DFT results

An As dopant on a Si site in ordered Ge0.75Si0.25 in P-3m1, no. 164 (1 in 8) was studied in PBE, where its lattice parameter along the a axis equals 4.039 Å, its cell length c equals 13.16 Å, its average of the 4 shortest interatomic distances from the doping site equals 2.550 Å and its volume change per atom equals 1.345 %. Within LDA, a sheet of Hf2ReS3Se3 is found to have a formation enthalpy of -1.0 eV atom⁻¹. Ti2WNbO8 in Immm, no. 71 was studied in r²SCAN (remark: doubtful: the average over energy may be far from the value at the Fermi level itself, and can even change the other way), where its mean density of states in a window of roughly ±0.4 eV centred on E_F equals 0.479 states/eV per atom. As measured, In0.5Ga0.5As (alloy) has a band gap of 0.8 eV (polycrystal, 100 K, direct, n = 5e16 to 2.5e18 cm-3, photoconductivity). Within HSE06, ordered In0.5Ga0.5As in P3m1, no. 156 is found to have a computed largest energy gap near the Fermi level of 0.286 eV and a computed energy gap between occupied and unoccupied states of 0.286 eV. Within HSE03, the (010) surface of SnGe2Te3 in Cm, no. 8 (4.2 Å film) is found to have a computed direct gap E_g,dir of 0.977 eV. A neutral H interstitial in alpha-cristobalite SiO2 in P41212 (24-atom cell) was studied in PBEsol+D3(BJ), where its net magnetic moment of the simulation cell (spin only) equals 1 μ_B and its largest local magnetic moment (spin contribution) equals 0.365 μ_B. A neutral Al vacancy (site 2 of 2) in Al2GaInO6 in R3, no. 146 (40-atom cell) was studied in PBE, where its net magnetic moment of the simulation cell (spin only) equals 3.001 μ_B and its largest local magnetic moment (spin contribution) equals 0.288 μ_B. Within PBEsol, the (100) surface of ordered Zr0.5Ti0.5O2 in C2/m, no. 12 (18.2 Å film) is found to have a mean nearest-neighbour distance of 1.904 Å, a film thickness (nucleus to nucleus) of 16.50 Å and a shortest nearest-neighbor distance of 1.727 Å. Al2GaInP2N2 in Pm, no. 6 was studied in LDA (remark: doubtful: it includes the strain energy of another functional's geometry), where its formation enthalpy equals -0.6 eV atom⁻¹. A neutral Ti vacancy (site 1 of 2) in Ti2Zr2HfN5 in Cm, no. 8 (30-atom cell) was studied in r²SCAN, where its mean density of states in a window of roughly ±0.4 eV centred on E_F equals 0.256 states/eV per atom. A neutral Ga-on-In antisite in InGa2Sb3 in P3m1 (24-atom cell, from the pure elements) was studied in MACE-MPA-0 (machine-learned potential), where its formation energy equals -0.1 eV. Within r²SCAN, neutral Li at an interstitial site in Cr2O3 in R-3c, no. 167 (40-atom cell, O-rich) (remark: doubtful: it includes the strain energy of another functional's geometry) is found to have a formation energy of 0.4 eV. A S dopant on a N site (next to 3 Ga and 3 Y) in GaScYN3 in P3m1, no. 156 (under -3% of biaxial strain in the (0001) plane, 1 in 12) was studied in PBE, where its computed largest energy gap near the Fermi level equals 0.470 eV and its computed energy gap between occupied and unoccupied states equals 0.000 eV. Within PBE, a Sn dopant on an As site (site 1 of 2) in ordered AlP0.6As0.4 in R3m, no. 160 (1 in 8) (remark: doubtful: the moment doesn't fit the electron count, so bands are partly filled on this k-mesh) is found to have a net magnetic moment of the simulation cell (spin only) of 0.556 μ_B and a largest local magnetic moment (spin contribution) of 0.075 μ_B. NbTaMo2O8 in Cmm2, no. 35 was studied in LDA, where its avg. distance from Nb to its 6 NNs equals 2.041 Å. Within PBEsol, AlCd in R-3m, no. 166 is found to have an atomic volume of 19 Å³ per atom. An Ag dopant on a Ni site in Al3NiPtRh in C2, no. 5 (1 in 4) was studied in PBEsol, where its lattice parameter along the a axis equals 4.239 Å, its b-axis length equals 12.72 Å, its cell length c equals 2.990 Å, its average of the 8 shortest interatomic distances from the doping site equals 2.666 Å and its volume change per atom equals 2.397 %. Within r²SCAN, the (11-20) surface of Si2GeSn in P3m1 (4.0 Å film, hydrogen-capped) is found to have an EA of 2.7 eV. Within PET-OMat-S (machine-learned potential), the neutral Pd self-interstitial in L12 Pd3La (32-atom cell, Pd-rich) is found to have a formation energy of 0.1 eV. Within PBEsol, Mg substituting for Si (site 2 of 6) in SnSi3 in R3m (1 in 24) (remark: doubtful) is found to have a net magnetic moment of the simulation cell (spin only) of 0.211 μ_B and a largest local magnetic moment (spin contribution) of 0.018 μ_B. MoW3S6Te2 in Pm, no. 6 was studied in PBE, where its computed E_gap equals 0.6 eV. A neutral Sn vacancy (next to 4 Ge) in Sn2Ge7Si3 in P3m1, no. 156 (36-atom cell) was studied in PBE, where its mean outward displacement of first-shell atoms from the defect site equals -0.486 Å and its maximum atomic displacement in the host lattice equals 0.627 Å. Within PBEsol, Ga2ScInO6 in P1 is found to have a formation enthalpy of -2.2 eV atom⁻¹. Within WC, AlGaInAs3 in P3m1, no. 156 (remark: doubtful: it includes the strain energy of another functional's geometry) is found to have a formation enthalpy of -0.3 eV atom⁻¹.